Calculated properties

Rb2CaNpO6 (Fm-3m) was studied in HSE, where its theoretical energy band gap equals 0.43 eV.
K2CN2 (potassium cyanamide) (C2/m) (at 300 K) was studied in r²SCAN, where its lattice contribution to the thermal conductivity equals 3.4 W m-1 K-1, its isotope-pure lattice thermal conductivity (LTC) equals 3.4 W m-1 K-1, its polycrystalline lattice thermal conductivity (100 nm grain size) equals 2.9 W m-1 K-1, its lattice thermal diffusivity (D_lat) equals 1.9 mm²/s and its anharmonic phonon line width in % of frequency (heat-capacity-weighted average) equals 3.1.
SrLaMnWO6 (I-4) was studied in r²SCAN, where its magnon energy bandwidth equals 100 meV.
Within r²SCAN, the 197Au nuclear gamma resonance (NGR) spectrum of Sr2AuUS5 (Cmc21) is found to have an Au quadrupole splitting of 3.57 mm/s, an Au-site Vzz of 30.3 ×10²¹ V/m² and an EFG asymmetry parameter η at the Au site of 0.83.
CrNiP (P-62m) was studied in r²SCAN, where its Curie–Weiss temperature equals -166 K.
Within r2SCAN+rVV10 with HSE06 band edges, the IrO2(101) [P42/mnm]/CaAgAs(10-10) [P-62m] interface (remark: this method failed a lab check: a barrier's change between two metals on one substrate) is found to have a Schottky barrier to the conduction band of 0.16 eV and a Schottky barrier to the valence band of -0.10 eV.
Within r²SCAN, La2Au6Ga3 (R-3c) is found to have a magnitude of the Au quadrupole coupling constant of 161 MHz and a max. NQR freq. (Au) of 90.2 MHz.
Within HSE06+SOC, Cu2S (copper(I) sulfide) (P43212) is found to have a thermopower S (undoped, a direction, 900 K) of -740 μV/K and an undoped c-axis Seebeck coefficient at 900 K of -792 μV/K.
Within r2SCAN+SOC, ZrMn4P2 (P42/mnm) is found to have a magnetocrystalline anisotropy constant of 0.73 MJ/m³ and a magneto-crystalline anisotropy energy E_MCA of 0.11 meV per magnetic atom.
Within r²SCAN, ZnAl2SeS3 (P1) is found to have a r.m.s. amplitude of vibration of selenium parallel to the a axis at 298 K of 0.093 Å, a root mean square displacement (RMSD) of Se along the crystallographic b axis at 298 K of 0.095 Å, an rms thermal displacement of Se atoms parallel to c at 298 K of 0.101 Å, a r.m.s. amplitude of vibration of sulfur parallel to the a axis at 298 K of 0.096 Å, a root mean square displacement (RMSD) of S along the crystallographic b axis at 298 K of 0.096 Å and an rms thermal displacement of S atoms parallel to c at 298 K of 0.091 Å.
Within r²SCAN, YbPdSb (F-43m) is found to have a net magnetization of 0.16 Bohr magnetons per atom.
Within r²SCAN, La2Ni3IrGa4 (P-4m2) is found to have an Ir-site Vzz of 11.4 ×10²¹ V/m² and an EFG asymmetry parameter η at the Ir site of 0.00.